Computed values

Ba₂FeO₆Ru in No. 225 was studied in PBEsol, where its density of states within about 0.4 eV of the Fermi energy equals 0.569 states/eV per atom, its spin polarization around the Fermi energy equals 42.81 % and its largest local spin magnetic moment μ_spin equals 3.665 μB.
Within PBEsol, GeP₄SiZn₂ in No. 7 (superlattice with 2/2 periodicity) is found to have a density of states within about 0.4 eV of the Fermi energy of 0.152 states/eV per atom.
GaLa₆Mg₄Sn in No. 65 (superlattice with 2/2 periodicity) was studied in SOGGA, where its density of states within about 0.4 eV of the Fermi energy equals 0.879 states/eV per atom.
GeNdPt₂Si in No. 107 (superlattice with 1/1 periodicity) was studied in LDA, where its density of states within about 0.4 eV of the Fermi energy equals 2.303 states/eV per atom, its spin polarization around the Fermi energy equals 69.55 % and its largest local spin magnetic moment μ_spin equals 3.226 μB.
CoIrSc₂ in No. 225 was studied in PBEsol, where its density of states within about 0.4 eV of the Fermi energy equals 0.403 states/eV per atom, its spin polarization around the Fermi energy equals 14.73 % and its largest local spin magnetic moment μ_spin equals 0.411 μB.
Within PBEsol, HfMgZr in No. 11 (superlattice with 2/2 periodicity) is found to have a density of states within about 0.4 eV of the Fermi energy of 0.759 states/eV per atom, a shear modulus (VRH average) of 46.96 GPa, an E_VRH of 116.9 GPa, a ν_H of 0.245, an aggregate compressional wave velocity V_P of 4.367 km/s and a S-wave velocity of the polycrystalline material of 2.539 km/s.
Within r2SCAN, Al₂Cr₅Mo in No. 115 is found to have a density of states within about 0.4 eV of the Fermi energy of 0.628 states/eV per atom.
Within PBEsol+SOC, LaN₂Y in No. 123 (superlattice with 1/1 periodicity) is found to have a density of states within about 0.4 eV of the Fermi energy of 0.184 states/eV per atom.
AlB2-type yttrium diboride was studied in LDA (VWN), where its density of states within about 0.4 eV of the Fermi energy equals 0.350 states/eV per atom.
Within PBEsol, Zr2Fe3W in R-3m is found to have a density of states within about 0.4 eV of the Fermi energy of 1.062 states/eV per atom, a spin polarization around the Fermi energy of -17.91 %, a shear modulus (VRH average) of 76.92 GPa, an E_VRH of 205.0 GPa, a C11 of 326.0 GPa and a C12 of 136.1 GPa.
Within r2SCAN, La2Ni4InPb in Pmm2 (1 + 1 superlattice) is found to have a density of states within about 0.4 eV of the Fermi energy of 0.690 states/eV per atom.
cubic dititanium carbide was studied in r2SCAN, where its density of states within about 0.4 eV of the Fermi energy equals 0.503 states/eV per atom.
Within HSE06, AgAuCo₂Cu₂Sn₂ in No. 47 (superlattice with 2/2 periodicity) (remark: doubtful: the cell isn't fully relaxed) is found to have a density of states within about 0.4 eV of the Fermi energy of 0.244 states/eV per atom, a spin polarization around the Fermi energy of -12.34 % and a largest local spin magnetic moment μ_spin of 2.093 μB.
Within HSE06, MnNi₅ in No. 38 is found to have a density of states within about 0.4 eV of the Fermi energy of 0.301 states/eV per atom, a spin polarization around the Fermi energy of -31.06 % and a largest local spin magnetic moment μ_spin of 3.897 μB.
NbSe₂ (niobium diselenide) in No. 166 was studied in r2SCAN+rVV10, where its density of states within about 0.4 eV of the Fermi energy equals 0.524 states/eV per atom.
Within LDA, AgBaBiPdSb in No. 129 (superlattice with 1/1 periodicity) is found to have a density of states within about 0.4 eV of the Fermi energy of 0.385 states/eV per atom.
BaGa₃Si in No. 107 was studied in r2SCAN, where its density of states within about 0.4 eV of the Fermi energy equals 0.226 states/eV per atom.
AlFe₆Ga in No. 59 (superlattice with 2/2 periodicity) was studied in HSE06 (remark: doubtful: the cells may be in different spin or electronic states, so their differences needn't come from the stated change), where its density of states within about 0.4 eV of the Fermi energy equals 0.414 states/eV per atom, its spin polarization around the Fermi energy equals -44.92 % and its largest local spin magnetic moment μ_spin equals 2.983 μB.
Within MS2, BCNi₂Rh₄Sc₂ in No. 123 (superlattice with 1/1 periodicity) (remark: doubtful: the average over energy may be far from the value at the Fermi level itself, and can even change the other way) is found to have a density of states within about 0.4 eV of the Fermi energy of 0.460 states/eV per atom.
Within r2SCAN, AgRuRh2Co2 in Pmm2 (1 + 1 superlattice) is found to have a density of states within about 0.4 eV of the Fermi energy of 0.969 states/eV per atom, a spin polarization around the Fermi energy of -24.61 % and a largest local spin magnetic moment μ_spin of 2.099 μB.
Within AM05, Ru₄SiV₂Zn in No. 129 (superlattice with 2/2 periodicity) is found to have a density of states within about 0.4 eV of the Fermi energy of 0.341 states/eV per atom.
Within PBEsol, Au₂Hf₃Ti₃ in No. 47 (superlattice with 1/1 periodicity) is found to have a density of states within about 0.4 eV of the Fermi energy of 0.913 states/eV per atom.
Within PBEsol, NiRh₂W in No. 139 is found to have a density of states within about 0.4 eV of the Fermi energy of 0.922 states/eV per atom.
3R-TaSe2 in R3m was studied in r2SCAN, where its density of states within about 0.4 eV of the Fermi energy equals 0.628 states/eV per atom.
GeIr₂Sn in No. 51 (superlattice with 1/1 periodicity) was studied in MS2, where its density of states within about 0.4 eV of the Fermi energy equals 0.387 states/eV per atom.
CoMoPt₂ in No. 63 was studied in r2SCAN, where its density of states within about 0.4 eV of the Fermi energy equals 0.905 states/eV per atom, its spin polarization around the Fermi energy equals -10.36 % and its largest local spin magnetic moment μ_spin equals 1.723 μB.
CoRhSiTi in No. 65 (superlattice with 2/2 periodicity) was studied in LDA, where its density of states within about 0.4 eV of the Fermi energy equals 0.654 states/eV per atom.
AuBaSi in No. 187 was studied in r2SCAN, where its density of states within about 0.4 eV of the Fermi energy equals 0.664 states/eV per atom.
AlCo₂GaSc in No. 67 (superlattice with 2/2 periodicity) was studied in TASK, where its density of states within about 0.4 eV of the Fermi energy equals 0.582 states/eV per atom.
Cu₂HfSn₄Zr in No. 99 was studied in r2SCAN, where its density of states within about 0.4 eV of the Fermi energy equals 0.405 states/eV per atom.
AgCu in No. 166 was studied in WC, where its density of states within about 0.4 eV of the Fermi energy equals 0.287 states/eV per atom.
Within r2SCAN+SOC, AuCaZn in No. 62 is found to have a density of states within about 0.4 eV of the Fermi energy of 0.494 states/eV per atom.